First-principles data

Q: What does PBE0-D3(BJ)//ωB97X-D3(BJ) give for the gas-phase ion-pair formation e⁻ + LaCl3(SMe2) → LaCl2(SMe2)⁺ + Cl⁻ + e⁻ (remark: not checked against measurements)?
A: The thermodynamic threshold (T = 0 K) is 7.04 eV.

Task: estimate the ωB97M-V//ωB97X-D3(BJ) result for Cl-atom loss on electron ionization of gaseous GeCl2(CO) (products: GeCl(CO)⁺ + Cl + 2 e⁻) (remark: not checked against measurements).
Answer: thermodynamic threshold (T = 0 K) 11.01 eV

Task: estimate the CCSD(T)//ωB97X-D3(BJ) result for the gas-phase dissociative electron attachment e⁻ + SiMe(OEt) → Si(OEt) + CH3⁻ (remark: not checked against measurements).
Answer: thermodynamic threshold (T = 0 K) 3.08 eV

Task: estimate the CCSD(T)//ωB97X-D3(BJ) result for the gas-phase dissociative ionization e⁻ + SnClBr3 → SnClBr2 + Br⁺ + 2 e⁻ (remark: not checked against measurements).
Answer: thermodynamic threshold (T = 0 K) 14.67 eV

Q: What does r²SCAN-D4//ωB97X-D3(BJ) give for the electron-attachment-induced fragmentation of vapor-phase SiBr3I into SiBr3⁻ and neutral I (remark: not checked against measurements)?
A: The thermodynamic threshold (T = 0 K) is -0.08 eV.

Task: estimate the ωB97M-V//ωB97X-D3(BJ) result for the gas-phase dissociative electron attachment e⁻ + CH2NH2 → CH2=NH + H⁻ (parent molecule: aminomethyl radical) (remark: not checked against measurements).
Answer: thermodynamic threshold (T = 0 K) 0.86 eV

Task: estimate the B2GP-PLYP-D3(BJ)//ωB97X-D3(BJ) result for the gas-phase dissociative electron attachment e⁻ + CFI → CF⁻ + I (remark: not checked against measurements).
Answer: thermodynamic threshold (T = 0 K) 1.39 eV

Q: What does PBE0-D3(BJ)//ωB97X-D3(BJ) give for the gas-phase dissociative ionization e⁻ + PH2(OSiMe3) → PH(OSiMe3) + H⁺ + 2 e⁻ (remark: not checked against measurements)?
A: The thermodynamic threshold (T = 0 K) is 16.74 eV.

Task: estimate the B2GP-PLYP-D3(BJ)//ωB97X-D3(BJ) result for the gas-phase dissociative ionization e⁻ + BMeF → BMe⁺ + F + 2 e⁻ (remark: not checked against measurements).
Answer: thermodynamic threshold (T = 0 K) 14.66 eV

Q: What does CCSD(T)//ωB97X-D3(BJ) give for H-atom loss on electron ionization of gaseous InHFCl (products: InFCl⁺ + H + 2 e⁻) (remark: not checked against measurements)?
A: The thermodynamic threshold (T = 0 K) is 11.43 eV.

Q: What does B2GP-PLYP-D3(BJ)//ωB97X-D3(BJ) give for the gas-phase dissociative electron attachment e⁻ + SnCl2(NHMe2) → SnCl(NHMe2)⁻ (as loosely held pieces) + Cl (remark: not checked against measurements)?
A: The thermodynamic threshold (T = 0 K) is 3.51 eV.

Q: What does PBE0-D3(BJ)//ωB97X-D3(BJ) give for Cl-atom loss on electron ionization of gaseous AlFCl2 (products: AlFCl⁺ + Cl + 2 e⁻) (remark: not checked against measurements)?
A: The thermodynamic threshold (T = 0 K) is 13.15 eV.